PBEsol gives Al6MoWCo4 (I4/mmm) a softest optical mode frequency at q = 0 (negative if unstable) of 109.7 cm^-1.
HSE06 predicts that CdLu2SiO6 (#148) has a softest optical mode frequency at q = 0 (negative if unstable) of 109.1 cm^-1.
PET-OMAD-S (machine-learned potential) predicts that LaRu2B2 (I4/mmm) has a softest optical mode frequency at q = 0 (negative if unstable) of 65.35 cm^-1.
rVV10 predicts that SbInSe2Te (#8) (keeping the SbGaSe2Te lattice) has a softest optical mode frequency at q = 0 (negative if unstable) of 33.68 cm^-1.
PBEsol predicts that ordered AlAs0.5Sb0.5 (#115) ((001) biaxial strain, ε = -1.2%) has a softest optical mode frequency at q = 0 (negative if unstable) of 71.38 cm^-1, a lattice thermal conductivity (κxx + κyy + κzz)/3 at 300 K of 36.95 W/mK, a 300 K lattice thermal conductivity (LTC) transverse to the c axis of 37.77 W/mK, a c-axis lattice thermal conductivity at 300 K of 35.30 W/mK and an average κL at 300 K (isotopically pure) of 37.55 W/mK.
PBEsol gives SrScAgS3 (#63) a softest optical mode frequency at q = 0 (negative if unstable) of 53.42 cm^-1, a mean clamped-ion dielectric constant of 7.733 and an orientationally averaged refractive index in the long-wavelength limit of 2.781.
PBEsol predicts that Hf4SnC2Se (#187) has a softest optical mode frequency at q = 0 (negative if unstable) of 63.90 cm^-1, an e-ph resistivity at 300 K (I ∥ ab) of 16.49 uOhm cm, an e-ph coupling constant of 0.378 and an electronic mean free path at T = 300 K of 9.067 nm.
PET-OMAD-S (machine-learned potential) predicts that BaPtInSn2 (#44) ((001) biaxial strain, ε = +1.6%) has a softest optical mode frequency at q = 0 (negative if unstable) of 49.35 cm^-1.
r²SCAN predicts that LaCoSi (#109) has a softest optical mode frequency at q = 0 (negative if unstable) of 44.15 cm^-1.
BEEF-vdW predicts that Nb4CN (#164) has a softest optical mode frequency at q = 0 (negative if unstable) of 79.47 cm^-1.
PBEsol gives La2Ru2GeSi (P4mm) (at 4 GPa) a softest optical mode frequency at q = 0 (negative if unstable) of 99.91 cm^-1.
PET-OMat-S (machine-learned potential) gives ilmenite CoTiO3 a softest optical mode frequency at q = 0 (negative if unstable) of 157.3 cm^-1.